Computed values

| crystal | space group | system | method | remark | work function [eV] |
|---|---|---|---|---|---|
| MoW2Nb | F-43m, cubic | (110) surface, d_slab = 4.5 Å | HSE12 | - | 4.4 |
| Ni2CaP4 | Fddd, orthorhombic | (010) surface, d_slab = 4.6 Å | r²SCAN+rVV10 | - | 4.1 |
| In3FeSc3Ge2 | P-62m, hexagonal | (10-10) surface, d_slab = 12.2 Å | DFT-r2SCAN | - | 3.5 |
| Al3PdCa2 | P63/mmc, hexagonal | (10-10) surface, d_slab = 4.8 Å | HSE03 | - | 3.2 |
| Ti5NbC6 | C2/m, monoclinic | (010) surface, d_slab = 4.6 Å | v2-sregTM | - | 4.0 |
| Pd2FeO6 | - | Ni replacing Pd (NiPd) in a sheet, on 1 of 8 sublattice sites | r²SCAN+rVV10 | doubtful: the cells may be in different spin or electronic states, so their differences needn't come from the stated change | 7.2 |
| AuY2 | Pnma, orthorhombic | (010) surface, d_slab = 14.7 Å | DFT-PBEsol | - | 3.4 |
| Rh2BaB2 | I4/mmm, tetragonal | (101) surface, d_slab = 3.7 Å | DFT-HSE06 | - | 4.0 |
| Nb9Ta2 | C2/m, monoclinic | (001) surface, d_slab = 6.2 Å | HSEsol | - | 3.8 |
| PdNb | C2/m, monoclinic | (100) surface, d_slab = 4.5 Å | MS1 | - | 4.2 |
| Nb2Ta | I4/mmm, tetragonal | (001) surface, d_slab = 9.8 Å | HISS+SOC | - | 3.7 |
| Pt8Ir | I4/mmm, tetragonal | (001) surface, d_slab = 3.9 Å | r²SCAN+SOC | - | 5.7 |